Computed values

Formula	Space group	Case	Theory	Remark	Result
AlSc₂BN₄	Pm, No. 6	-	r2SCAN	-	electron band mass 0.57 m₀
InAlO3	P63/mmc	-1% biaxial strain in the (10-10) plane	r2SCAN	without LO-TO splitting	highest phonon wavenumber at q = 0 (without LO–TO splitting) 807 cm-1